Calculated properties

Compound, Symmetry, System, Method, Remark, Result
an extra Mo atom in hydrogenated amorphous silicon carbonitride (SiCN:H) with 39% H, -, "charge +1, Fermi level at mid-gap, mean over cells' lowest sites", r²SCAN, not checked against measurements; the glass is a bond-switching model; the glass settled further in some cells, heat of solution relative to bulk Mo 3.72 eV; solution energy (atomic Mo reference) -1.90 eV
WSi2, I4/mmm, "Al_W, chemical potentials bounded by the elemental phases or spontaneous vacancy formation, competing compounds not considered", RPBE on r²SCAN geometries, not checked against measurements; may not be converged with the cell's size, "Al impurity formation energy in the W-rich limit, referenced to bulk Al 3.09 eV; Al impurity formation energy in the Si-rich limit, referenced to bulk Al 2.18 eV"
Ni3Si, Pm-3m, "O at a vacancy trap on the Ni sublattice, O adjacent to 1 Si and 2 Ni, including the cost of creating the vacancy, H2O as O source with H2 as by-product, elemental reservoir for the removed Ni", RPBE on rescaled r²SCAN geometries, not checked against measurements, solution energy E_sol excluding zero-point energy 3.70 eV; solution energy including r2SCAN zero-point energy 3.49 eV
RhAl, Pm-3m, "interstitial B, most stable site, B next to 2 Rh and 4 Al, B taken from α-rhombohedral B", r²SCAN, not checked against measurements, solution energy E_sol excluding zero-point energy 4.03 eV
Al3Sc, Pm-3m, "O trapped at a vacancy of Al, O next to 3 Al and 2 Sc, including the vacancy's formation, O taken from H2O with release of H2, removed Al referred to the pure element", r²SCAN, not checked against measurements, solution energy E_sol excluding zero-point energy 0.60 eV; zero-point-corrected energy of solution ΔE_sol 0.36 eV
Au_i in amorphous As2Se3, -, "q = +3, midgap Fermi level, mean over the most stable site in each supercell", r²SCAN+rVV10 on r²SCAN geometries, not checked against measurements; a learned potential made the glass; the guest binds to a flaw of the glass in some cells, heat of solution relative to bulk Au 2.10 eV; solution energy (atomic Au reference) -1.72 eV
amorphous SiBCN with 8 at.% H (Si28B24N54C8H10 model), -, "one CH4 molecule, lowest-energy interstitial site of one cell, centre 2.61 Å from the nearest pristine host atom, shortest nonbonded contact H···H 2.04 Å", r²SCAN+rVV10, "not checked against measurements; the glass is a bond-switching model; bonds of the glass change; for the intact gas, which may also react with the glass; counted from a lower form of the glass", "ΔE_sol (free gas → dissolved state, negative if exothermic) -0.11 eV; ZPE correction to the solution energy 0.09 eV"
AlTiN2, I41/amd, "Zn_N, ordered phase of the alloy", optB86b-vdW on r²SCAN geometries, not checked against measurements, dissolution energy of Zn with bulk Zn and N2 as reference states 9.21 eV
densified amorphous SiO2, -, "one HF molecule, at one cell's lowest site, centred 2.58 Å from the nearest atom of the undisturbed glass, closest contact H to O 1.66 Å", rev-vdW-DF2 on r²SCAN+rVV10 geometries, not checked against measurements; the glass is a bond-switching model, "ΔE_sol (free gas → dissolved state, negative if exothermic) -0.41 eV"
K_i in amorphous Nb2O5, -, "q = +1, midgap Fermi level, mean over the most stable site in each supercell", PBEsol on r²SCAN geometries, not checked against measurements; a learned potential made the glass, heat of solution relative to bulk K -3.47 eV; solution energy (atomic K reference) -4.39 eV
amorphous phase of Si4O5N2, -, "one NO molecule, lowest-energy site in one cell, centered 2.89 Å from the nearest atom of the pristine glass, shortest contact N–O 2.88 Å", r²SCAN on r²SCAN+rVV10 geometries, not checked against measurements; a learned potential made the glass; the search can miss sites where the gas takes an electron or reacts, "ΔE_sol (free gas → dissolved state, negative if exothermic) -0.12 eV"
Mo_i in amorphous HfSiO4, -, "q = +2, midgap Fermi level, mean over the most stable site in each supercell", DD-PBE0 on r²SCAN geometries, not checked against measurements; a learned potential made the glass, solution energy (atomic Mo reference) -4.29 eV
organosilicate glass (SiCOH) with 25% of its bridges as Si-CH2-Si (Si32C16O48H32 model), -, "one Xe atom, lowest-energy site in one cell, centered 2.72 Å from the nearest atom of the pristine glass, shortest contact Xe–H 2.89 Å", PBE0-D3(BJ) on r²SCAN+rVV10 geometries, not checked against measurements; the glass is a bond-switching model, "ΔE_sol (free gas → dissolved state, negative if exothermic) -0.26 eV"
TaTiN2, I41/amd, "Al_N, ordered phase of the alloy", optB86b-vdW on r²SCAN geometries, not checked against measurements, dissolution energy of Al with bulk Al and N2 as reference states 8.27 eV
Li_i in amorphous SrTiO3, -, "q = +1, midgap Fermi level, mean over the most stable site in each supercell", r²SCAN, not checked against measurements; a learned potential made the glass, heat of solution relative to bulk Li -2.54 eV; solution energy (atomic Li reference) -4.12 eV
MoN, Pnma, "Ag on N's site, rich limits set by the pure elements or spontaneous vacancies, ignoring other compounds", optB86b-vdW on r²SCAN geometries, "not checked against measurements; the perfect host can distort, which makes this less sure", "Ag impurity formation energy in the Mo-rich limit, referenced to bulk Ag 6.33 eV; Ag impurity formation energy in the N-rich limit, referenced to bulk Ag 7.41 eV"
Pb_i in amorphous SiO2, -, "charge state 0, averaged over the lowest-energy site in each cell", HSE06 on r²SCAN geometries, not checked against measurements; a learned potential made the glass, solution energy (atomic Pb reference) -0.11 eV
an extra Mo atom in amorphous NbN, -, "relaxed from the largest voids, mean over sites", r²SCAN, not checked against measurements; a learned potential made the glass; the glass settled further at some sites, heat of solution relative to bulk Mo 0.88 eV
W, Pm-3n, "Ru_W, most stable of the symmetry-inequivalent sites", RPBE on r²SCAN geometries, not checked against measurements, heat of solution of Ru from bulk ruthenium -0.02 eV
Bi_i in amorphous Si3N4, -, "q = +3, midgap Fermi level, mean over the most stable site in each supercell", DD-PBE0 on r²SCAN geometries, not checked against measurements; a learned potential made the glass; the guest binds to a flaw of the glass in some cells, solution energy (atomic Bi reference) 2.35 eV
IrSi, Pnma, "C_i, most favorable C site, 3 Ir + 2 Si coordination, μ_C = μ(diamond)", PBEsol on rescaled r²SCAN geometries, not checked against measurements, solution energy E_sol excluding zero-point energy 2.59 eV
TiSi2, Fddd, "Ru on Ti's site, rich limits set by the pure elements or spontaneous vacancies, ignoring other compounds", RPBE on r²SCAN geometries, not checked against measurements, "Ru impurity formation energy in the Ti-rich limit, referenced to bulk Ru 0.38 eV; Ru impurity formation energy in the Si-rich limit, referenced to bulk Ru -1.17 eV"
AlSc, Pm-3m, "H at a vacancy trap on the Sc sublattice, 2 Al and 3 Sc around the H atom, energy to form the vacancy counted, H2 gas as the H source, removed Sc placed in a pure Sc reservoir", r²SCAN+rVV10 on rescaled r²SCAN geometries, not checked against measurements, solution energy E_sol excluding zero-point energy 1.42 eV; solution energy including r2SCAN zero-point energy 1.45 eV
Ag_i in amorphous W36Si14N50, -, "inserted into the largest voids, then relaxed, average over sites", r²SCAN, not checked against measurements; a learned potential made the glass, heat of solution relative to bulk Ag 1.03 eV
an extra Co atom in amorphous Si2N2O, -, "charge +1, Fermi level at mid-gap, mean over cells' lowest sites", DD-PBE0 on r²SCAN geometries, not checked against measurements; a learned potential made the glass; the guest binds to a flaw of the glass in some cells, solution energy (atomic Co reference) -1.93 eV
Co_i in amorphous SiO2, -, "q = +1, midgap Fermi level, mean over the most stable site in each supercell", HSE06 on r²SCAN geometries, not checked against measurements; a learned potential made the glass, solution energy (atomic Co reference) -1.81 eV
organosilicate glass (SiCOH) with one methyl group to three Si (modelled as Si30C10O55H30), -, "one H2 molecule, at one cell's lowest site, centred 3.01 Å from the nearest atom of the undisturbed glass, closest contact H to O 2.67 Å", rev-vdW-DF2 on r²SCAN+rVV10 geometries, not checked against measurements; the glass is a bond-switching model, "ΔE_sol (free gas → dissolved state, negative if exothermic) -0.12 eV"
porous organosilica glass (SiCOH) with Me/Si = 2/3 (simulation cell: Si27C18O45H54), -, "one He atom, lowest-energy site in one cell, centered 2.74 Å from the nearest atom of the pristine glass, shortest contact He–H 2.78 Å", r²SCAN on r²SCAN+rVV10 geometries, not checked against measurements; the glass is a bond-switching model, "ΔE_sol (free gas → dissolved state, negative if exothermic) 0.00 eV"
Si28B6P4O75 model of BPSG with three B and two P for every 14 Si, -, "one H2 molecule, lowest-energy site in one cell, centered 2.86 Å from the nearest atom of the pristine glass, shortest contact H–B 2.84 Å", rev-vdW-DF2 on r²SCAN+rVV10 geometries, not checked against measurements; the glass is a bond-switching model, "ΔE_sol (free gas → dissolved state, negative if exothermic) -0.14 eV"
NiSi, Pnma, "Cl at a vacancy trap on the Ni sublattice, 5 Ni and 1 Si neighbouring Cl, after migration of one Si from its own sublattice to that of Ni, energy to create the vacancy included, Cl supplied by Cl2 gas, Ni removed to a pure Ni reservoir", r²SCAN+rVV10 on rescaled r²SCAN geometries, not checked against measurements, solution energy E_sol excluding zero-point energy 4.56 eV; solution energy including r2SCAN zero-point energy 4.58 eV
an extra Be atom in hydrogenated amorphous silicon carbonitride (SiCN:H) with 39% H, -, "charge 0, mean over cells' lowest sites", HSE06 on r²SCAN geometries, not checked against measurements; the glass is a bond-switching model, solution energy (atomic Be reference) -3.81 eV
Al2Cu, I4/mcm, "Fe_Cu, chemical potentials bounded by the elemental phases or spontaneous vacancy formation, competing compounds not considered", PBEsol on r²SCAN geometries, not checked against measurements, "Fe impurity formation energy in the Cu-rich limit, referenced to bulk Fe -0.27 eV; Fe impurity formation energy in the Al-rich limit, referenced to bulk Fe -0.79 eV"